First-principles data

PBEsol (partly with r2SCAN force constants) + T-matrix and Boltzmann transport gives substitutional Ge on the As site (Ge(As)) in zincblende boron monoarsenide (charge state -1, free-carrier scattering neglected, defect concentration 1 × 10²⁰ cm⁻³) (remark: the same calculation in r2SCAN missed its lab check on dopants that give free carriers; the change in the bonds probably reaches beyond the atoms calculated) an average defect scattering rate of 1.5 THz phonons from mass contrast alone of 0.00024 ns⁻¹, an average defect scattering rate of 2 THz phonons from mass contrast alone of 0.00083 ns⁻¹, an average defect scattering rate of 3 THz phonons from mass contrast alone of 0.0056 ns⁻¹, an average defect scattering rate of 4 THz phonons from mass contrast alone of 0.037 ns⁻¹, an average defect scattering rate of 6 THz phonons from mass contrast alone of 0.19 ns⁻¹ and an average defect scattering rate of 8 THz phonons from mass contrast alone of 0.31 ns⁻¹.
r2SCAN+rVV10//rev-vdW-DF2 predicts that dissociation of cyclic CH(SiCl3)CHCHCHCH* into (Cp)* + SiCl3* on Co/Si-terminated CoSi(100) (remark: the same calculation in rev-vdW-DF2 missed its lab check; the slab's lower magnetic state isn't used) has an E_TS − E_IS, with the adsorbed reactant as initial state of 1.40 eV and a TS energy vs. gas-phase reactant of -0.37 eV.
PBE0-D3(BJ) predicts that the gas-phase reaction Ta(nPr)Cl4 → TaHCl4 + propene (remark: not checked against measurements) has a reaction enthalpy at 298 K of 122.1 kJ mol⁻¹ and a reaction entropy at 298 K and 1 bar of 172 J/(mol K).
RPBE//rev-vdW-DF2 predicts that the reaction Ru(dmbd)(CO)3* → Ru(CO)3* + dmbd* on Ru(10-11) (dmbd: 2,3-dimethylbutadiene) (remark: it probably has a faster way to split; only an estimate, as no saddle converged) has an E_TS − E_IS, with the adsorbed reactant as initial state of 0.56 eV and a TS energy vs. gas-phase reactant of -0.93 eV.
PBEsol + Boltzmann transport predicts that hcp Ru(0001) under a thin melt-quenched Ta layer (surface cell of 101 Å², layer of 26 atoms/nm², ensemble average over 2 samples) (remark: the same calculation in r2SCAN missed its lab check; a learned potential made the layer; so thin a layer can crystallize, which makes the result depend on the cell) has a non-specularity 1 − p of electron scattering (0 if specular) of 0.615 and a slope of film resistivity versus inverse thickness per surface, thick-film limit of 4.42 μΩ cm nm.
r2SCAN+rVV10//rev-vdW-DF2 gives the reaction Al(C2H5)(EtCp)* → Al(C2H5)* + (EtCp)* on Al/Ni-terminated NiAl(110) (remark: the same calculation in rev-vdW-DF2 missed its lab check) an E_TS − E_IS, with the adsorbed reactant as initial state of 0.25 eV.
B2GP-PLYP-D3(BJ)//ωB97X-D3(BJ) predicts that the gas-phase dissociative ionization e⁻ + GaOI → GaO⁺ + I + 2 e⁻ (remark: not checked against measurements) has a 0 K thermochemical threshold energy of 12.67 eV.
r2SCAN+rVV10 gives one NH3 molecule in non-crystalline SiCN hydrogenated to 39 at.% H (cell formula Si36N22C28H54) (passing through a ring of 13 Si, 10 C and 3 N at one cell's bottleneck, centered 1.84 Å from the nearest atom of the glass before gas insertion, closest approach H to H 2.01 Å) (remark: not checked against measurements; the glass is a bond-switching model) a permeation activation energy E_P (maximum along the most favorable pathway through the glass, measured from the free gas) of 0.37 eV, a bottleneck energy of the easiest diffusion path through the glass, relative to the most stable site of 0.90 eV and a zero-point energy correction to the permeation barrier of 0.08 eV.
ωB97M-V//ωB97X-D3(BJ) predicts that gaseous WSF3 (name: trifluorosulfidotungsten) (remark: not checked against measurements; spin-contaminated) has an EA (vertical) of 1.65 eV.
LAK on r2SCAN geometries predicts that an H atom (neighbours Zn at 1.82 Å (which has 4 O); nearest O at 2.52 and 2.54 Å) with the most spin in its sphere at interstitial H (charge 0; as H on metal; nearest metals Zn at 1.8 Å, Ga at 2.7 Å, Zn at 2.8 Å, Ga at 3.1 Å and Ga at 3.2 Å) in amorphous InGaZnO4 generated with a cooling rate of 3 K/ps (remark: a learned potential made the glass; this form is never the stable one in HSE06) has a local s spin magnetization inside the PAW sphere of 0.304 electrons.
r2SCAN predicts that the Ti interstitial (Ti(i)) in monoclinic hafnium(IV) oxide (net spin moment: 1 μB for charge -1, 0 μB for charge -2) (remark: one charge would lose its carrier to a band) has a generalized coordinate change ΔQ, charge states -1/-2 of 2.27 amu^½ Å and a maximum displacement of any atom between the q = -1 and q = -2 geometries of 0.13 angstrom.
r2SCAN predicts that polar orthorhombic HfO2 with Ce substituting for 6.25% of the cations (film orientation (111), biaxial strain +2%, one Hf30Ce2O64 SQS, switching path: uniform, polar ↔ spacer layer swap) (remark: the same calculation in r2SCAN+rVV10 missed its lab check; another path to the same state is lower; real films switch at far lower fields) has an intrinsic coercive field from the maximum slope of the switching path, forward of 9.8 MV/cm and a backward-switching intrinsic E_c, from the steepest gradient of the energy–polarization path of 9.8 MV/cm.
r2SCAN predicts that the (211) facet of common salt (NaCl) [Fm-3m] (16.0 Å slab model cleaved across an interlayer gap of 1.14 Å, relaxed with (1×1) periodicity, each face ending in Na and Cl, Cl atom nearest the vacuum) has an out-of-plane displacement Δz from the bulk site (positive outward) of 0.76 angstrom, a lateral atomic relaxation from the bulk-truncated position of 2.26 angstrom, a q_Bader of -0.87 e and a d_min(Cl-Na) of 2.604 angstrom.
PBEsol gives Zn at the [-111] Σ13 (431) symmetric tilt grain boundary in bcc Mo (Γ = 1/1.01 atoms/nm²) (remark: the same calculation in r2SCAN missed its lab check) a lowest segregation energy, referenced to a substitutional site in bulk Mo (negative values favour segregation) of -0.38 eV.
B3LYP-D4/C-PCM gives the NH3-promoted aqueous-phase hydrolysis of the Hf-O linkage in the Hf(OH)3-OHf(OH)3 cluster representing HfO2 (hydrolytic pathway, 1 M etchant, 3 added explicit waters) (remark: this method missed its lab check; the metal has fewer neighbors than in many solids, so may react far more easily than its film; the metal may hold too few waters; ωB97M-V's barriers on metals are below measured ones; forms with a further bridge, which can be much lower, were left out) a Gibbs free energy rise ΔG (25 °C, between the two barrier-defining points of ωB97M-V) of 46.6 kJ mol⁻¹.
r2SCAN-D4/SMD//B3LYP-D4 gives the aqueous cleavage of the Si-O bond of SiF3-OB(OH)3⁻ (a cluster model of borosilicate glass) by water (neat H₂O, associative path, 3 added explicit H₂O) (remark: this method missed its lab check; the change with temperature is unreliable; rough, as its top isn't a saddle) a log10 of the Eyring rate constant per bond (s⁻¹) in pure water at 80 °C of 8.5 and a log10 of the Eyring rate constant per bond (s⁻¹) in pure water at 160 °C of 7.7.